Computed values

| Compound | Space group | Theory | Result |
|---|---|---|---|
| TiMo$_{3}$N$_{2}$ | Imm2 | PBEsol | D(E) averaged from about 0.2 eV below to about 0.2 eV above E$_{F}$ 0.382 states/eV per atom |
| alpha-ditungsten carbide | P-3m1 | WC | D(E) averaged from about 0.2 eV below to about 0.2 eV above E$_{F}$ 0.467 states/eV per atom; Fermi velocity averaged over the Fermi surface 6.898 10⁵ m/s |
| Y$_{4}$Te$_{2}$Se | R-3m | PBE | D(E) averaged from about 0.2 eV below to about 0.2 eV above E$_{F}$ 0.909 states/eV per atom |
| Ta$_{2}$NbCN$_{2}$ | P-6m2 | PBE | D(E) averaged from about 0.2 eV below to about 0.2 eV above E$_{F}$ 0.395 states/eV per atom |